cubic Na(100) on a tetragonal Pt$_{2}$Si(100) substrate
functional: r2SCAN+rVV10
work per unit area to separate the interface into two free surfaces: 1.81 J m⁻²
minimum atom–atom distance between film and substrate: 2.79 Å
work function difference (Na minus Pt$_{2}$Si): -2.65 eV

SnO on SnS2
functional: r2SCAN+rVV10
binding energy per unit area: 10.6 meV/Å^2
interlayer distance: 3.87 Å
dipole-induced potential step at the interface: -0.0688 eV